Within r2SCAN+rVV10, CrSb₂S₄Br (space group C2/m, no. 12) is found to have an energy above hull of 30 meV/atom, a cohesive energy of 3.50 eV/atom, a density of 4.58 g/cm³ and a formation energy with spin-orbit coupling of -0.601 eV/atom.
Li₂TlI₂Br (space group P-4m2, no. 115) was studied in r2SCAN with spin–orbit coupling, where its valence spin splitting equals 130 meV, its conduction split off energy equals 0.91 eV, its conduction spin splitting equals 11 meV and its conduction spin splitting coefficient α equals 0.24 eV Å.
hexagonal MnNiGa (space group P63/mmc) was studied in DFT-r2SCAN, where its reflectance (450 nm) equals 48 %, its reflectance (550 nm) equals 53 %, its reflectance (633 nm) equals 52 % and its reflectance (650 nm) equals 52 %.
Within DFT-r2SCAN, Y2MgIn3 (space group Fmmm) is found to have a shear modulus of 42.1 GPa, a Young's modulus of 103 GPa, a Poisson ratio of 0.22, a density of 6.04 g/cm³, a hydrostatic bulk modulus of 61.2 GPa and a universal anisotropy index of 0.12.